First-principles data

Pb3MgO (Pm-3m, cubic) / r2SCAN / B0 54 GPa
GaAlN2 (Cm) / r2SCAN / harmonic mean of the directional hole effective masses 0.605 mₑ
Hf3AuN (Pm-3m) / PBEsol / formation energy -1.06 eV atom⁻¹
Pd2PtAl2 (C2, monoclinic) / mBEEF (remark: doubtful: it includes the strain energy of another functional's geometry) / formation energy -0.82 eV atom⁻¹
Ca2AuO2Cl (R-3m, rhombohedral) / r2SCAN / V/N 18.9 A^3/atom
PbH3Br (Cmc21, orthorhombic), at 2.5 gigapascals / r2SCAN+D3(BJ) / V/N 16.7 A^3/atom
LiH3N3C3O3Cl (R3m, rhombohedral) / PBEsol / B0 27 GPa
Ga4Al3N4As3 (R3m, rhombohedral) / PBEsol / DOS within ~0.4 eV of EF 0.146 states/eV per atom
CoSeS (Pmn21, orthorhombic), moments aligned ferromagnetically / PBEsol / a 3.494 angstrom / lattice parameter b 4.655 angstrom / unit-cell edge length c 5.552 angstrom / mass density 6.250 g/cm3 / mean distance to the closest neighbouring atom 2.272 angstrom
Pd5Ni4 (Immm), -2% uniaxial strain along [100] / PBEsol / DOS within ~0.2 eV of EF 1.601 states/eV per atom / spin polarisation in the vicinity of the Fermi level -74.72 % / largest atomic spin magnetic moment 0.794 μ_B / energy difference ΔE with respect to the unstrained lattice 3.669 meV/atom / applied uniaxial stress (σ > 0 for tension) -4.708 GPa
La2NiAlO6 (R-3, rhombohedral), AFM, alternating (10-11) planes / r2SCAN / total magnetic moment per atom 0.00 Bohr magnetons per atom
Ge4SSe2Te (I-42m) / r2SCAN-L / V/N 28.3 A^3/atom
Sn3Te2Se (R32) / PBEsol / mass density 6.556 g/cm3 / mean distance to the closest neighbouring atom 3.072 angstrom / a 7.060 angstrom / unit-cell edge length c 12.15 angstrom / mean distance between the tin site and the 6 closest atoms 3.110 angstrom
Cs2NaIrCl6 (Fm-3m, cubic), at the lattice parameters of Cs2AgIrCl6 / PBEsol / harmonic mean of the directional hole effective masses 2.374 mₑ
C3H6CrN2O6 (P21/m, monoclinic) / rVV10 / V/N 10.2 A^3/atom
Ba3V2O7 (I4/mmm, tetragonal), ISPIN = 1 / r2SCAN / DOS within ~0.4 eV of EF 0.361 states/eV per atom / relative energy vs. FM start 147.9 meV per V atom
MgSc2Fe (P4/mmm, tetragonal), under biaxial strain of +1% in the (001) plane / SevenNet-0 (machine-learned potential) / minimum optical phonon frequency ω_min at the Γ point (imaginary modes negative) 38.15 cm⁻¹
AlGaPSb (Pm, monoclinic) / MACE-MPA-0 (machine-learned potential) / formation energy -0.29 eV atom⁻¹
α-antimony telluride, shear strain of +1.12% between the [1-100] and [0001] directions / PBEsol+D3(BJ) / energy difference ΔE with respect to the unstrained lattice 0.645 meV/atom / shear stress σs 0.591 GPa
Hg2Mg4SeTe5 (P3m1, trigonal) / BEEF-vdW (remark: doubtful: the gap is so narrow that the bands may be inverted) / harmonic mean of the directional hole effective masses 0.106 mₑ
La2Pd2Cu (C2/m), on the lattice of La2Au2Cu / HSE06 / DOS within ~0.2 eV of EF 0.552 states/eV per atom
stannite Cu2HgSiTe4 / r2SCAN0 / calculated bandgap 1.62 eV
Zr5Al2B3 (R-3m) / HSE06 / formation energy -0.43 eV atom⁻¹
Cs2LiCrH6 (P-3m1, trigonal), AFM, alternating (0001) planes / vdW-DF2 / total magnetic moment per atom 0.00 Bohr magnetons per atom